When Mg incorporated on the Zr sublattice in zirconium dioxide in Pca21 is calculated with r²SCAN (remark: this charge state isn't settled), the magnesium displacement from the lattice site in the +1 charge state is 0.34 Å.